r2SCAN+rVV10 gives a bilayer of PtSSe (S-Pt-Se from the bottom) on PtSSe (Se-Pt-S from the bottom) with its upper layer shifted 7/12 of the cell's long diagonal from AcB BaC stacking (sites lettered from the bottom, anions in capitals, AcB CbA is at 1/3) (remark: not checked against measurements) an energy relative to the AcB CbA stacking of -14.21 meV per unit cell and an interlayer separation measured between the facing planes of atoms of 2.795 angstrom. optB88-vdW//rev-vdW-DF2 predicts that the reaction CH3CH2OH* → CH3CHOH* + H* on Ir(111) precovered with 2.9 CH2CHCH2 per nm² (1.03 nm² cell) (remark: the same calculation in rev-vdW-DF2 missed its lab check on clean surfaces' barriers) has a forward barrier E_a,fwd, referenced to the adsorbed reactant of 1.02 eV and a reverse reaction barrier with respect to separately adsorbed products of 1.10 eV. rev-vdW-DF2 predicts that H transfer to the surface (Co(CH2CHCH2)(CO)3* → Co(CH2CHCH)(CO)3* + H*) on the Si-terminated CoSi2(111) slab with a preadsorbed Co layer of 6.1 atoms nm⁻² (slab area 1.49 × 10⁻¹⁴ cm² per cell) (remark: this method missed its lab check on clean surfaces' barriers; it binds differently on the clean surface; further bonds break past the saddle) has a ΔE_TS relative to the clean surface (gas-phase reference for both) of -0.91 eV. LAK on r2SCAN geometries gives an In atom (bonded to 5 O; 3.94 Å from the defect) at an O vacancy holding one H (charge -1; as H on metal; the missing O was bonded to 2 In, 1 Ga and 1 Zn; nearest metals In at 1.7 Å, Ga at 2.0 Å, In at 2.4 Å, Zn at 2.7 Å and Zn at 3.4 Å) in low-density a-InGaZnO4 model with ρ = 4.75 g·cm⁻³ (remark: such values missed their lab check, which had only other elements; a learned potential made the glass; it may ionize in a larger cell; metals trap two of the electrons, and in HSE06 such forms are almost never as stable as charge +1) a quadrupole coupling constant C_Q of ¹¹⁵In of -199 MHz.